Simulation summary

Task: estimate the r2SCAN+rVV10 shifted to the HSE06 gap result for CsBaNbO4 in P21/m.
Answer: onset of direct absorption at 1 per μm 6.20 eV, theoretical onset above band gap 0.27 eV, onset of direct absorption at 10 per μm 6.68 eV, direct absorption at 589 nm 0.00 per μm and efficiency of an ideal solar cell 0.5 μm thick by direct absorption 0.0 %

Q: What does r2SCAN shifted to the HSE06 gap give for RbH2Cl3 in C2/c?
A: The onset of direct absorption at 1 per μm is 6.90 eV, the theoretical onset above band gap is 0.11 eV, the onset of direct absorption at 10 per μm is 7.59 eV, the direct absorption at 589 nm is 0.00 per μm and the efficiency of an ideal solar cell 0.5 μm thick by direct absorption is 0.0 %.

Task: estimate the r2SCAN shifted to the HSE06 gap result for RbSrRhF6 in Imma.
Answer: onset of direct absorption at 1 per μm 4.00 eV, theoretical onset above band gap 0.64 eV, onset of direct absorption at 10 per μm 4.05 eV, direct absorption at 589 nm 0.00 per μm and efficiency of an ideal solar cell 0.5 μm thick by direct absorption 0.5 %

Q: What does r2SCAN+U shifted to the HSE06 gap give for Ac3FeO6 in Cmc21?
A: The onset of direct absorption at 1 per μm is 4.77 eV, the theoretical onset above band gap is 0.55 eV, the onset of direct absorption at 10 per μm is 4.92 eV, the direct absorption at 589 nm is 0.00 per μm and the efficiency of an ideal solar cell 0.5 μm thick by direct absorption is 0.0 %.

Task: estimate the r2SCAN+rVV10 shifted to the HSE06 gap result for C20H16Cl2O4 in P-1.
Answer: onset of direct absorption at 1 per μm 3.13 eV, theoretical onset above band gap 0.00 eV, onset of direct absorption at 10 per μm 3.45 eV, direct absorption at 589 nm 0.00 per μm and efficiency of an ideal solar cell 0.5 μm thick by direct absorption 3.2 %

Task: estimate the r2SCAN shifted to the HSE06 gap result for Na4Sn3F10 in C2/c.
Answer: onset of direct absorption at 1 per μm 4.65 eV, theoretical onset above band gap 0.43 eV, onset of direct absorption at 10 per μm 4.80 eV, direct absorption at 589 nm 0.00 per μm and efficiency of an ideal solar cell 0.5 μm thick by direct absorption 0.0 %

Q: What does r2SCAN shifted to the HSE06 gap give for langasite-type Sr3Ga3NbSi2O14?
A: The onset of direct absorption at 1 per μm is 5.43 eV, the theoretical onset above band gap is 0.08 eV, the onset of direct absorption at 10 per μm is 5.45 eV, the direct absorption at 589 nm is 0.00 per μm and the efficiency of an ideal solar cell 0.5 μm thick by direct absorption is 0.0 %.

Q: What does r2SCAN+rVV10 shifted to the HSE06 gap give for C5H9Al3FN2O12P3 in P-1?
A: The onset of direct absorption at 1 per μm is 6.04 eV, the theoretical onset above band gap is 0.20 eV, the onset of direct absorption at 10 per μm is 6.08 eV, the direct absorption at 589 nm is 0.00 per μm and the efficiency of an ideal solar cell 0.5 μm thick by direct absorption is 0.0 %.